Calculations on Cl interstitial in amorphous In-Ga-Zn-O (In:Ga:Zn = 2:1:2) (Fermi level at the conduction band minimum, against ½Cl2) with DD-PBE0 (remark: a learned potential made the glass; not checked against measurements) yield a standard deviation over sites of the formation energy (charge -1) of 0.52 eV.

With DD-PBE0, we obtain for amorphous tin zinc oxide (Sn:Zn = 2:1 in atomic ratio) with interstitial hydrogen (Fermi level at the conduction band minimum, against ½H2) (remark: a learned potential made the glass; not checked against measurements) a standard deviation over sites of the formation energy (charge +1) of 0.17 eV and a standard deviation over sites of the formation energy (charge -1, counting only the hydride at -1) of 0.31 eV.

With DD-PBE0, we obtain for Cl on O's site in amorphous In-Zn oxide (In:Zn = 1:5) (Fermi level at the conduction band minimum, against ½Cl2 and ½O2) (remark: a learned potential made the glass; not checked against measurements; the sites that gave a value needn't be typical; some sites trap no further electrons; some of its traps are shallow in r2SCAN, and may ionise in a larger cell) a standard deviation over sites of the formation energy (charge -1) of 1.12 eV.

Calculations on a V_O filled by one H in amorphous In-Sc-O, In:Sc = 5:1 (Fermi level at the conduction band minimum, against ½O2 and ½H2) with HSE06 (relaxed in HSE06) (remark: a learned potential made the glass; not checked against measurements; some of its traps are shallow in r2SCAN, and may ionise in a larger cell; at some sites another trap is over 1 eV lower) yield a standard deviation over sites of the formation energy (charge -1) of 0.57 eV.

With HSE06 (relaxed in HSE06), we obtain for vacant O site in amorphous In–Mg oxide (In:Mg = 5:1) (Fermi level at the conduction band minimum, against ½O2) (remark: a learned potential made the glass; not checked against measurements; some of its traps are shallow in r2SCAN, and may ionise in a larger cell) a standard deviation over sites of the formation energy (charge 0) of 0.39 eV.

Calculations on amorphous indium antimony oxide (In:Sb = 5:1 in atomic ratio) with interstitial hydrogen (Fermi level at the conduction band minimum, against ½H2) with HISS (remark: a learned potential made the glass; not checked against measurements; some of its traps are shallow in r2SCAN, and may ionise in a larger cell) yield a standard deviation over sites of the formation energy (charge -1) of 0.52 eV.

With r²SCAN, we obtain for H interstitial in amorphous In-Mg-Zn-O (In:Mg:Zn = 3:1:2) (Fermi level at the conduction band minimum, against ½H2) (remark: a learned potential made the glass; not checked against measurements) a standard deviation over sites of the formation energy (charge +1) of 0.23 eV and a standard deviation over sites of the formation energy (charge -1, counting only the hydride at -1) of 0.33 eV.

Calculations on H interstitial in amorphous In-Ga-Mg-O (In:Ga:Mg = 1:1:1) (Fermi level at the conduction band minimum, against ½H2) with DD-PBE0 (remark: a learned potential made the glass; not checked against measurements) yield a standard deviation over sites of the formation energy (charge +1) of 0.28 eV and a standard deviation over sites of the formation energy (charge -1, counting only the hydride at -1) of 0.27 eV.

Calculations on an O vacancy holding one H in amorphous In-Nb oxide (In:Nb = 5:1) (Fermi level at the conduction band minimum, against ½O2 and ½H2) with DD-PBE0 (remark: a learned potential made the glass; not checked against measurements; single trapped electrons weren't searched, and may be lower in hybrids; some of its traps are shallow in r2SCAN, and may ionise in a larger cell) yield a standard deviation over sites of the formation energy (charge -1) of 0.39 eV.

With HISS, we obtain for an O vacancy holding one H in amorphous Ga-Sn-Zn oxide (Ga:Sn:Zn = 1:2:4) (Fermi level at the conduction band minimum, against ½O2 and ½H2) (remark: a learned potential made the glass; not checked against measurements) a standard deviation over sites of the formation energy (charge +1) of 0.46 eV.

Calculations on a V_O filled by one H in amorphous In-Hf-O, In:Hf = 5:1 (Fermi level at the conduction band minimum, against ½O2 and ½H2) with HISS (remark: a learned potential made the glass; not checked against measurements) yield a standard deviation over sites of the formation energy (charge +1) of 0.38 eV.

Calculations on amorphous gallium zinc oxide (Ga:Zn = 1:2 in atomic ratio) with interstitial fluorine (Fermi level at the conduction band minimum, against ½F2) with HSE06 (relaxed in HSE06) (remark: a learned potential made the glass; not checked against measurements) yield a standard deviation over sites of the formation energy (charge -1) of 0.28 eV.